Computed values

r²SCAN run on tetragonal AlIn2Sb3(1 1 6) [I-4m2] finished: VBM depth below vacuum = 4.87 eV
r²SCAN run on monoclinic ZrIn2Se3(1 0 -1) [P2_1/m] finished: VBM depth below vacuum = 4.81 eV